First-principles data

Formula & Symmetry & System & Functional & Remark & E$_{form}$ [eV] \\
\hline
rhombohedral Cu$_{4}$GaP$_{10}$ & R3m, #160 & neutral P vacancy (site 2 of 4), 30-atom simulation cell, with respect to the elemental phases & HSE06 & doubtful: it includes the strain energy of another functional's geometry & 1.0 \\
Ta2W2Mo3P7 & P3m1 & neutral Ta interstitial, 56-atom cell, from the pure elements & vdW-DF & doubtful: it includes the strain energy of another functional's geometry & 8.2 \\
rhombohedral In$_{3}$Ga$_{3}$Se$_{8}$ & R$\bar{3}$m, #166 & neutral Ga-on-Se antisite defect (next to 2 Ga and 2 In), 28-atom simulation cell, with respect to the elemental phases & r2SCAN & - & 1.1 \\
GeSi13C2 & Cm & neutral Si vacancy (site 4 of 10), 32-atom cell, from the pure elements & HSE06 & doubtful: it includes the strain energy of another functional's geometry & 1.9 \\